First-principles data

Formula	Space group	System	Theory	Result	experiment
KBiTi2O6	Fm-3m	-	r2SCAN+SOC	calculated Eg 1.5 eV	K0.5Bi0.5TiO3 (alloy, P4mm): optical gap 3.01 eV (ceramic, direct, UV-visible)
tetragonal AgScRb2Br6	P4/mmm	P4/mmm order with 33% unlike pairs	PET-OMat-S+D3(BJ) (machine-learned potential)	ΔE relative to the Fm-3m configuration 48.56 meV/atom	-